Computed values

| Compound | Symmetry | Method | Largest site-resolved magnetic moment [μB] | Saturation magnetization [T] | Absolute value of the spin polarization at E_F [%] | Lowest energy among non-FM spin configurations, referenced to FM [meV per magnetic atom] |
|---|---|---|---|---|---|---|
| HfNi5 | F-43m | r²SCAN | 0.64 | 0.24 | 59 | 51 |
| Li2RhF7 | Cccm | GGA-PBE | 0.93 | 0.16 | 100 | 3 |